| Crystal | Symmetry | System | Theory | Result |
|---|---|---|---|---|
| orthorhombic Y2W3O12 | - | (010) slab, terminated by 2 O, with 2 O, W and 2 W beneath | r²SCAN | occupied surface-state energy relative to the VBM 2.45 eV; direction-averaged surface stress (tensile positive) 0.1 N/m |
| Zn2SiO4 | I-42d | (101) surface, ending in half a plane of Zn over Zn and O | r²SCAN | occupied surface-state energy relative to the VBM 0.31 eV; offset of the empty surface band minimum below the bulk CBM 0.12 eV; direction-averaged surface stress (tensile positive) 0.5 N/m |
| Ba2CoWO6 | Fm-3m | (111) slab, terminated by half a layer of Co, with BaO3 beneath | r2SCAN+U | occupied surface-state energy relative to the VBM 0.13 eV; offset of the empty surface band minimum below the bulk CBM 0.25 eV; direction-averaged surface stress (tensile positive) -0.7 N/m |
| LiSbF4 | P213 | (210) surface, ending in F (out of SbF2) over Sb, F, SbF (out of SbF2) and Li | r²SCAN | occupied surface-state energy relative to the VBM 0.51 eV; offset of the empty surface band minimum below the bulk CBM 0.36 eV; direction-averaged surface stress (tensile positive) 0.4 N/m |
| ordered Mg0.75Zn0.25O | Cmmm | (201) slab, Mg3ZnO4-terminated, with Mg3ZnO4 beneath | r²SCAN | occupied surface-state energy relative to the VBM 0.26 eV; offset of the empty surface band minimum below the bulk CBM 0.57 eV; direction-averaged surface stress (tensile positive) 3.7 N/m |
| BiMg2O2(PO4) | Cmcm | (110) slab, MgO-terminated, with 2 O beneath | r²SCAN | occupied surface-state energy relative to the VBM 0.90 eV; offset of the empty surface band minimum below the bulk CBM 0.42 eV; direction-averaged surface stress (tensile positive) 0.1 N/m |
| clinopyroxene ZnSiO3 | C2/c | (110) slab, O-terminated, with Zn beneath | r²SCAN | occupied surface-state energy relative to the VBM 0.72 eV; direction-averaged surface stress (tensile positive) 1.9 N/m |
| BaLaCuS3 | Pnma | (100) surface, ending in S over S (out of LaS), La (out of LaS) and Cu | r²SCAN | occupied surface-state energy relative to the VBM 0.69 eV; direction-averaged surface stress (tensile positive) 0.1 N/m |
| Sr3Lu2O6 | I4/mmm | (103) slab, Sr-terminated, with 2 O beneath | r²SCAN | occupied surface-state energy relative to the VBM 0.23 eV; offset of the empty surface band minimum below the bulk CBM 1.13 eV; direction-averaged surface stress (tensile positive) -0.1 N/m |
| Ni2TiO4 | Fd-3m | (110) surface, ending in half a plane of NiO2 over NiTiO2 | r2SCAN+U | occupied surface-state energy relative to the VBM 0.66 eV; offset of the empty surface band minimum below the bulk CBM 0.66 eV; direction-averaged surface stress (tensile positive) 0.9 N/m |
| CsOH·3H2O | P21/c | (100) surface, ending in half a plane of H over half a plane of O, half a plane of H and 2 H | r2SCAN+rVV10 | occupied surface-state energy relative to the VBM 0.66 eV; direction-averaged surface stress (tensile positive) 0.3 N/m |
| YInO3 | P63cm | (11-20) surface, ending in O over 2 O, 3 In, 2 O, O and Y6O6 | r²SCAN | occupied surface-state energy relative to the VBM 0.14 eV; direction-averaged surface stress (tensile positive) 1.2 N/m |
| AgMg2InS4 | I-42m | (101) surface, ending in half a plane of Ag over S | r²SCAN | occupied surface-state energy relative to the VBM 0.35 eV; direction-averaged surface stress (tensile positive) -0.2 N/m |
| monazite-type LaAsO4 | P21/c | (001) slab, O-terminated, with 2 O beneath | r²SCAN | occupied surface-state energy relative to the VBM 0.35 eV; direction-averaged surface stress (tensile positive) 1.8 N/m |
| CsLiCdP2O7 | Pmc21 | (210) slab, terminated by half a layer of O, with half a layer of Cs2Li4O4, half a layer of O and O beneath | r²SCAN | occupied surface-state energy relative to the VBM 1.33 eV; offset of the empty surface band minimum below the bulk CBM 0.42 eV; direction-averaged surface stress (tensile positive) -0.3 N/m |
| Si5O(PO4)6 | R-3 | (2-1-16) surface, ending in O (out of 3 O) over 2 O, SiO, 2 O (out of 3 O) and O | r²SCAN | occupied surface-state energy relative to the VBM 2.19 eV; offset of the empty surface band minimum below the bulk CBM 0.23 eV; direction-averaged surface stress (tensile positive) 1.5 N/m |
| YCuS2 | Pnma | (101) slab, S-terminated, with Cu beneath | r²SCAN | occupied surface-state energy relative to the VBM 0.38 eV; offset of the empty surface band minimum below the bulk CBM 0.27 eV; direction-averaged surface stress (tensile positive) 0.2 N/m |
| scheelite-type CaSeO4 | - | (001) slab, terminated by 2 O, with CaSe beneath | r²SCAN | occupied surface-state energy relative to the VBM 0.17 eV; direction-averaged surface stress (tensile positive) 1.2 N/m |
| BaTi2O5 | C2/m | (010) slab, BaTi2O5-terminated, with BaTi2O5 beneath | r²SCAN | occupied surface-state energy relative to the VBM 0.35 eV; direction-averaged surface stress (tensile positive) 1.6 N/m |
| K2NaTlO3 | P21/c | (010) slab, K-terminated, with K and NaTlO beneath | r²SCAN | occupied surface-state energy relative to the VBM 1.14 eV; direction-averaged surface stress (tensile positive) 0.0 N/m |
| K2H7P3O9 | P-1 | (101) slab, terminated by HO (out of HO3), with half a layer of H, PO, H, 2 O, half a layer of H, 2 O (out of HO3) and K beneath | r²SCAN | occupied surface-state energy relative to the VBM 0.46 eV; offset of the empty surface band minimum below the bulk CBM 0.39 eV; direction-averaged surface stress (tensile positive) 0.0 N/m |
| Ba4Hf3S10 | I4/mmm | (100) slab, Ba4Hf3S10-terminated, with Ba4Hf3S10 beneath | r2SCAN+rVV10 | occupied surface-state energy relative to the VBM 0.67 eV; direction-averaged surface stress (tensile positive) 0.9 N/m |
| Sr2ZnGe2OS6 | P-421m | (110) slab, terminated by half a layer of Zn, with 2 S beneath | r²SCAN | occupied surface-state energy relative to the VBM 0.83 eV; direction-averaged surface stress (tensile positive) -0.1 N/m |
| Gd2Si2O7 | P-1 | (010) slab, terminated by O (out of 3 O), with O, 2 O (out of 3 O) and Si beneath | r²SCAN | occupied surface-state energy relative to the VBM 0.33 eV; offset of the empty surface band minimum below the bulk CBM 0.21 eV; direction-averaged surface stress (tensile positive) 1.6 N/m |
| SrCuSbOSe2 | P21/m | (100) surface, ending in Se over Sb | r²SCAN | occupied surface-state energy relative to the VBM 0.44 eV; direction-averaged surface stress (tensile positive) -0.1 N/m |
| orthorhombic MgSiN2 | Pna21 | (010) slab, N-terminated, with MgSi beneath | r²SCAN | occupied surface-state energy relative to the VBM 0.19 eV; offset of the empty surface band minimum below the bulk CBM 0.97 eV; direction-averaged surface stress (tensile positive) -0.4 N/m |
| MgTi2O2(PO4)2 | P21/c | (100) slab, terminated by half a layer of Mg, with O beneath | r²SCAN | occupied surface-state energy relative to the VBM 0.90 eV; offset of the empty surface band minimum below the bulk CBM 0.16 eV; direction-averaged surface stress (tensile positive) 0.8 N/m |
| Sr6YRh(BO3)6 | R-3 | (10-11) surface, ending in half a plane of YO2 over B | r²SCAN | occupied surface-state energy relative to the VBM 0.64 eV; offset of the empty surface band minimum below the bulk CBM 0.42 eV; direction-averaged surface stress (tensile positive) -0.7 N/m |
| LaCuO3 | R-3c | (10-11) surface, ending in half a plane of LaO over O | r²SCAN | occupied surface-state energy relative to the VBM 0.15 eV; direction-averaged surface stress (tensile positive) 0.8 N/m |
| LaAgOS | P4/nmm | (102) surface, ending in AgO over S | r²SCAN | occupied surface-state energy relative to the VBM 0.44 eV; direction-averaged surface stress (tensile positive) 1.0 N/m |
| BaCu2Si2O7 | Pnma | (100) surface, ending in O over half a plane of Ba2Si4, 2 O and 2 O | r²SCAN | occupied surface-state energy relative to the VBM 0.19 eV; offset of the empty surface band minimum below the bulk CBM 0.40 eV; direction-averaged surface stress (tensile positive) 0.7 N/m |
| ordered Ga0.5Al1.5O3 | P-1 | (101) slab, GaAl-terminated, with 2 O beneath | r²SCAN | occupied surface-state energy relative to the VBM 0.49 eV; direction-averaged surface stress (tensile positive) -2.6 N/m |